monoclinic Pb3Cd2Se2Te3 in Cm, No. 8 by DFT-r2SCAN -> mean distance from the Pb site to its 4 nearest neighbours 3.105 Å